DFT results

Q: What does B3LYP-D4/C-PCM give for the second intermediate in the aqueous cleavage of the Si-N bond of Si(OPO(OH)2)(OH)2-NHSiH3 (a cluster model of nitride in phosphoric acid) by water (helped by H3PO4) (3 further explicit waters, etchant at 1 mol/L, associative path; at this point: adduct)?
A: The length of the Si–N bond to the leaving group is 2.027 Å.